DFT results

With r²SCAN+rVV10, we obtain for the band of the O-H stretch of hydrogen-bonded OH bonded to Si (9 modes per cell) on β-Si3N4(0001) surface terminated with 6.0 OH and 6.0 NH per nm² (computational cell 1.5 nm² in area) (remark: such values missed their lab check in r2SCAN+rVV10; rough for a hydrogen-bonded group) a 0→1 transition wavenumber (Morse oscillator estimate) of 3395 cm^-1.

With r²SCAN+rVV10, we obtain for the band of the O-H stretch of weakly hydrogen-bonded OH bonded to Si (the lower in wavenumber of 2 such; one mode per cell) at the reacting site before the step O-H* + O-MoCl4* → (O)2MoCl3* + HCl (earlier: MoCl5 binds at O-H and loses Cl as HCl) on OH-terminated amorphous SiO2 (4.1 OH nm⁻²) (computational cell 1.5 nm² in area) (remark: such values missed their lab check in r2SCAN+rVV10; one small patch, and a learned potential made the glass; rough for a hydrogen-bonded group) a 0→1 transition wavenumber (Morse oscillator estimate) of 3362 cm^-1.

With r²SCAN+rVV10, we obtain for the band of the O-H stretch of hydrogen-bonded OH bonded to two Al (one mode per cell) at the reacting site after the step O-H* + SiCl4 → O-SiCl3* + HCl on hydroxylated α-Al2O3(0001), with 15.3 bridging OH per nm² (1.4 nm² cell) (remark: such values missed their lab check in r2SCAN+rVV10; the product may have lower forms; rough for a hydrogen-bonded group) a 0→1 transition wavenumber (Morse oscillator estimate) of 3563 cm^-1.

Calculations on the band of the symmetric N-H stretch of weakly hydrogen-bonded NH2 bonded to Al (one mode per cell) at the reacting site after the step N-H* + Hf(NMe2)4 → N-Hf(NMe2)3* + HNMe2 on AlN(10-10), with one NH2 on each top Al and one H on each top N (0.9 nm² cell) with r²SCAN+rVV10 (remark: noisy force constants; the product may have lower forms; rough for a hydrogen-bonded group) yield a 0→1 transition wavenumber (Morse oscillator estimate) of 3319 cm^-1.